{"formula": "BiTeI", "sg": "#156", "case": "isolated sheet, 3 layers", "xc": "r²SCAN+D3(BJ)", "cleavage energy [J/m²]": 0.3}